r2SCAN gives CrCo₂ZnN (P4/mmm) a cell volume per atom of 10.7 Å^3/atom. r2SCAN gives Pt₂SbSe₃ (P3̄m1) a cell volume per atom of 21.5 Å^3/atom. r2SCAN predicts that NbSn (Cmcm) has a n(Nb 4d) per atom summed over filled states of 4.4, an E_F-referenced center of mass of the occupied Nb 4d partial DOS of -1.71 eV, a n(Sn 5s) per atom summed over filled states of 1.3, an E_F-referenced center of mass of the occupied Sn 5s partial DOS of -7.43 eV, a n(Sn 5p) per atom summed over filled states of 2.6 and an E_F-referenced center of mass of the occupied Sn 5p partial DOS of -2.76 eV. HSE06 gives Nd₅Tc₂O₁₂ (C2/m) (remark: 4f levels left out) a calculated band-gap energy of 1.17 eV. r2SCAN predicts that Ba2Ag3In4Ge (P-4m2) has a n(In 5p) per atom summed over filled states of 2.4, an E_F-referenced center of mass of the occupied In 5p partial DOS of -2.32 eV, a n(Ge 4s) per atom summed over filled states of 1.5, an E_F-referenced center of mass of the occupied Ge 4s partial DOS of -8.18 eV, a n(Ge 4p) per atom summed over filled states of 3.0 and an E_F-referenced center of mass of the occupied Ge 4p partial DOS of -2.81 eV. r²SCAN+U+rVV10 predicts that Fe(AsF₃)₂(AsF₆)₂ (P2₁/c) has a n(Fe 3d) per atom summed over filled states of 6.1, a normalized first moment of the occupied Fe 3d projected density of states about the VBM of -3.23 eV, a n(As 4s) per atom summed over filled states of 1.1, a normalized first moment of the occupied As 4s projected density of states about the VBM of -8.80 eV, a n(As 4p) per atom summed over filled states of 1.1 and a normalized first moment of the occupied As 4p projected density of states about the VBM of -6.26 eV. r²SCAN shifted to the HSE06 gap + SOC predicts that K2CeUN4 (P2/m) has a n(0) of 2.42, an electronic dielectric constant of 5.83, a n(589 nm) of 2.57, a long-wavelength birefringence of 0.519, a 589 nm birefringence of 0.636 and a direct absorption onset at α = 1 μm⁻¹ of 2.89 eV. r²SCAN+U gives MgNiPuO₆ (C2/c) a mean Bader effective charge Q_B of Mg of 1.78 e, a mean Bader effective charge Q_B of Ni of 1.45 e, a mean Bader effective charge Q_B of Pu of 2.75 e and a mean Bader effective charge Q_B of O of -1.00 e. r2SCAN gives Li₆OF₄ (Cmcm) a formation energy from the elements of -2.79 eV per atom. r²SCAN+rVV10 predicts that Li3AgTh2Te6 (C2/m) has an Ag-site V_zz of 0.85 ×10²¹ V/m², a (V_xx − V_yy)/V_zz at the Ag site of 0.41, a Th-site V_zz of 0.24 ×10²¹ V/m², a (V_xx − V_yy)/V_zz at the Th site of 0.64, a Th quadrupolar coupling constant C_Q (absolute value) of 18.0 MHz and a highest nuclear quadrupole resonance frequency of thorium of 5.06 MHz. HSE06 gives Hg₂As₃Br (C2/c) a calculated direct band gap of 1.82 eV, a calculated band gap including spin-orbit coupling of 1.45 eV and a calculated direct band gap with SOC of 1.79 eV. r2SCAN predicts that rock-salt ScSe (Fm-3m) has a partial DOS of Sc 3d states at E_F per eV and Sc atom of 1.05 and a partial DOS of Se 4p states at E_F per eV and Se atom of 0.067.